{"compound": "InBr2I", "space_group": "P-1", "system": "at 2 gigapascals", "method": "r2SCAN+D3(BJ)", "cell volume per atom [Å³ per atom]": 32}
{"compound": "Pb2ZnSSe2", "space_group": "Imm2", "method": "HISS+SOC", "cell volume per atom [Å³ per atom]": 28}
{"compound": "ordered Ga0.75Al0.25N", "space_group": "I-42m", "system": "uniaxial strain ε = -1.5% along [001]", "method": "DFT (r2SCAN)", "cell volume per atom [Å³ per atom]": 11}
{"compound": "BaPdInAl", "space_group": "R3m", "method": "PET-OMat-S (machine-learned potential)", "cell volume per atom [Å³ per atom]": 28}